Computed values

## C (110) [Fd-3m]/Ag2SeO4 (011) [Fddd] stack
r2SCAN+rVV10 results
d_min (film–substrate): 1.44 angstrom

## IrO2 (101) [P4_2/mnm]/BeO (10-10) [P6_3mc] stack
r2SCAN+rVV10 results
d_min (film–substrate): 1.59 angstrom
interfacial dipole: -0.03 eV

## FeAl6 (100) [Cmcm]/AgInS2 (101) [I-42d] stack
r2SCAN+rVV10 results
d_min (film–substrate): 2.30 angstrom
interfacial dipole: -0.87 eV

## Au (100) [Fm-3m]/PbZrO3 (001) [Pbam] stack
r2SCAN+rVV10 results
d_min (film–substrate): 2.28 angstrom
interfacial dipole: 1.30 eV

## YSi (001) [Cmcm]/SrSb2O6 (10-12) [P-31m] stack
r2SCAN+rVV10 results
d_min (film–substrate): 1.74 angstrom
interfacial dipole: -0.96 eV

## WSi2 (101) [I4/mmm]/Sb2Te3 (0001) [R-3m] stack
r2SCAN+rVV10 results
d_min (film–substrate): 2.48 angstrom
interfacial dipole: 0.55 eV

## NbSi2 (10-10) [P6_222]/Sb2Se3 (100) [Pnma] stack
r2SCAN+rVV10 results
d_min (film–substrate): 2.40 angstrom
interfacial dipole: -0.70 eV

## Lu (10-10) [P6_3/mmc]/IrF3 (01-12) [R-3c] stack
r2SCAN+rVV10 results
d_min (film–substrate): 2.02 angstrom
interfacial dipole: -3.86 eV

## TiGe2 (111) [Fddd]/CaMgC2O6 (21-34) [R-3] stack
r2SCAN+rVV10 results
d_min (film–substrate): 2.09 angstrom
interfacial dipole: 0.47 eV

## BaAu2P4 (001) [Fddd]/GaN (110) [F-43m] stack
r2SCAN+rVV10 results
d_min (film–substrate): 1.78 angstrom

## TaSe3 (10-1) [P2_1/m]/BaTiF6 (11-20) [R-3m] stack
r2SCAN+rVV10 results
d_min (film–substrate): 2.92 angstrom
interfacial dipole: -0.10 eV

## ErMg (111) [Pm-3m]/InSe (0001) [P6_3/mmc] stack
r2SCAN+rVV10 results
d_min (film–substrate): 2.57 angstrom
interfacial dipole: -2.56 eV